am-In$_{2}$O$_{3}$, In atom (bonded to 6 O at 2.07 to 2.27 Å), quenched, defect-free, sample ID 7 by r2SCAN (remark: such values missed their lab check, which had only other elements; a learned potential made the glass) → nuclear quadrupole interaction constant C_Q(¹¹⁵In) 92 MHz, EFG asymmetry parameter η 0.63
a-InZnO (In:Zn = 2:1), In atom (bonded to 5 O at 2.07 to 2.39 Å), quenched, defect-free, sample ID 5 by r2SCAN (remark: such values missed their lab check, which had only other elements; a learned potential made the glass) → nuclear quadrupole interaction constant C_Q(¹¹⁵In) 144 MHz, EFG asymmetry parameter η 0.31
amorphous In-Ga oxide (In:Ga = 3:1), In atom (bonded to 5 O; to 6 O without the defect; 3.01 Å from the defect) at interstitial H (charge -1; as H on metal; nearest metals In at 1.7 Å, In at 2.0 Å, In at 3.0 Å, In at 3.3 Å and In at 3.4 Å) by r2SCAN (remark: such values missed their lab check, which had only other elements; a learned potential made the glass; usually not the lowest form at this charge) → nuclear quadrupole interaction constant C_Q(¹¹⁵In) -213 MHz, EFG asymmetry parameter η 0.85
amorphous In-Ga-Zn oxide (In:Ga:Zn = 2:1:1), In atom (bonded to 5 O; to 6 O without the defect; 3.65 Å from the defect) at an O vacancy (charge +2; the missing O was bonded to 1 In and 2 Ga; nearest metals Ga at 1.7 Å, Ga at 2.2 Å, In at 2.3 Å, Zn at 3.1 Å and In at 3.3 Å) by LAK on r2SCAN geometries (remark: such values missed their lab check, which had only other elements; a learned potential made the glass; includes a lasting rearrangement of the glass) → nuclear quadrupole interaction constant C_Q(¹¹⁵In) 332 MHz
a-InZnO (In:Zn = 5:1), In atom (bonded to 5 O; 3.89 Å from the defect) at an O vacancy with one H 2.1 Å away (charge -1; as H on metal; the missing O was bonded to 3 In; the metals nearest to the vacant site are In at 1.7 Å, In at 1.8 Å, In at 2.2 Å, In at 3.6 Å and In at 3.9 Å) by r2SCAN (remark: such values missed their lab check, which had only other elements; a learned potential made the glass; the structure isn't a minimum in HSE06; metals trap two of the electrons, and in HSE06 such forms are almost never as stable as charge +1) → nuclear quadrupole interaction constant C_Q(¹¹⁵In) -179 MHz, EFG asymmetry parameter η 0.56
amorphous multicomponent oxide with In, Ga and Zn cations in a mole ratio of 2:3:1, In atom (with a share of the trapped electrons; neighbours O at 2.06, 2.14 and 2.15 Å; nearest metal In at 2.84 Å; 1.44 Å from the defect) at an O vacancy (charge 0; the missing O was bonded to 3 In; nearest metals In at 1.4 Å, In at 2.1 Å, In at 2.2 Å, Ga at 3.1 Å and Zn at 3.3 Å) by r2SCAN (remark: such values missed their lab check, which had only other elements; a learned potential made the glass) → nuclear quadrupole interaction constant C_Q(¹¹⁵In) -195 MHz, EFG asymmetry parameter η 0.09
a-InZnO (In:Zn = 1:2), In atom (bonded to 4 O; to 5 O without the defect; 1.85 Å from the defect) at an O vacancy with one H 2.6 Å away (charge -1; as H on metal; the missing O was bonded to 2 In and 1 Zn; the metals nearest to the vacant site are Zn at 1.7 Å, In at 1.7 Å, In at 1.9 Å, In at 3.2 Å and Zn at 3.7 Å) by HSE06 on r2SCAN geometries (remark: such values missed their lab check, which had only other elements; a learned potential made the glass; metals trap two of the electrons, and in HSE06 such forms are almost never as stable as charge +1) → nuclear quadrupole interaction constant C_Q(¹¹⁵In) -139 MHz
amorphous multicomponent oxide with In, Ga and Zn cations in a mole ratio of 3:1:1, In atom (neighbours O at 2.00, 2.03, 2.05 and 2.12 Å; nearest metal Ga at 3.13 Å; 2.39 Å from the defect) at an O vacancy (charge +2; the missing O was bonded to 3 In and 1 Zn; nearest metals Zn at 2.1 Å, In at 2.3 Å, In at 2.4 Å, In at 2.6 Å and Ga at 3.8 Å) by LAK on r2SCAN geometries (remark: such values missed their lab check, which had only other elements; a learned potential made the glass) → nuclear quadrupole interaction constant C_Q(¹¹⁵In) 193 MHz, EFG asymmetry parameter η 0.88